First-principles data

## Ti2Pb (Cmcm)
DFT (r2SCAN) results
N(E) within ~0.2 eV of E_F: 1.149 states/eV per atom

## monoclinic K4HClBr2 (#10), +0.75% biaxial strain in the (001) plane
hybrid DFT (HSE06) results
theoretical VBM–CBM gap: 4.8 eV